We ran r²SCAN on orthorhombic YCuO3 in Pbcm, orthorhombic (for T = 600 K) and found that its frequency below which phonons contribute 50% of κL in 100 nm grains is 90 cm-1 and its frequency below which phonons contribute 90% of κL in 100 nm grains is 279 cm-1.
We ran r²SCAN on Zn2SnSiP4 in I-4 (at 600 K) and found that its frequency below which phonons contribute 50% of κL in 100 nm grains is 63 cm-1 and its frequency below which phonons contribute 90% of κL in 100 nm grains is 119 cm-1.
We ran r²SCAN on monoclinic CaMg4S5 in C2/m, monoclinic (for T = 600 K) and found that its frequency below which phonons contribute 50% of κL in 100 nm grains is 116 cm-1 and its frequency below which phonons contribute 90% of κL in 100 nm grains is 256 cm-1.
We ran r2SCAN+rVV10 on vacancy-ordered double perovskite cesium hexabromoplatinate(IV) (for T = 300 K) and found that its frequency below which phonons contribute 50% of κL in 100 nm grains is 27 cm-1 and its frequency below which phonons contribute 90% of κL in 100 nm grains is 48 cm-1.